Computed values

| Crystal | Symmetry | Case | Functional | Remark | Result |
|---|---|---|---|---|---|
| gaseous Te(OEt)2 | - | name: diethoxotellurium | ωB97M-V without VV10//ωB97X-D3(BJ) | not checked against measurements | mean static electronic polarizability 14.7 Å³ |
| gas-phase dissociation Si(NHtBu)2 → Si(NHtBu) + NHtBu | - | - | PBE0-D3(BJ)//ωB97X-D3(BJ) | not checked against measurements | bond dissociation energy at 0 K 3.81 eV |
| B at the coincidence interface of Ir(111) with O-terminated α-quartz SiO2(0001) | - | one solute atom per 0.83 nm², matched at 13:4 surface cells, rotated by 13.9°, SiO2 strained by -0.4% and -0.4% | r²SCAN | this method missed its lab check; an idealized interface, with no sites tried inside the SiO2; the partner has distorted; a lower, rearranged form isn't counted; the fracture surfaces are metastable; the bare oxygen-rich face may have a lower form | Rice-Wang change in the work of separation per solute atom (negative if embrittling) (solute on the Ir fracture surface) 1.97 eV; change in the work of separation per area (solute on the Ir fracture surface) 0.38 J/m² |
| cubic strontium titanate | Pm-3m, No. 221 | magnesium at the strontium position | DD-RSH-CAM | - | lowest stable charge 0.00 e |
| W_2 cluster on monolayer MoTe₂ | - | lowest-energy structure found, unreacted with the surface | rev-vdW-DF2 | the same calculation in r2SCAN+rVV10 missed its lab check; an atom lies within the surface; includes the cost of raising sunken adatoms to the surface; rests on an intact structure that is metastable against reacting with the surface | binding energy per atom against isolated adatoms (positive if bound) -1.74 eV; energy to detach one atom as an isolated adatom -3.48 eV |
| H2S adsorbed on amorphous Ta2O5 with 4.7 OH per nm² | - | coverage 0.79 per nm², intact | r2SCAN+rVV10 | not checked against measurements; one small patch, and a learned potential made the glass; the surface is metastable, as it has a lower form | adsorption energy (negative if bound) -0.61 eV |
| InGaZnO₄ (amorphous) | - | O atom (bonded to 1 Ga and 2 Zn; 3.19 Å from the defect) at interstitial H (charge +1; as a hydroxyl; nearest metals In at 2.6 Å, Ga at 2.7 Å, Zn at 2.7 Å, Zn at 2.8 Å and Ga at 3.0 Å) | HSE06 on r2SCAN geometries | such values missed their lab check; a learned potential made the glass | quadrupole coupling C_Q of ¹⁷O 4.03 MHz |
| a-Al₂O₃ (7.2 OH/nm²) | - | reaction InMe3 → InMe2* + Me* (InMe3 = trimethylindium), supercell area of 1.11 nm² | optB88-vdW//r2SCAN+rVV10 | r2SCAN+rVV10 missed its lab check on barriers; one patch of a glass that a learned potential made; the slab has a lower form | transition-state energy (relative to the separated reactants) -0.88 eV |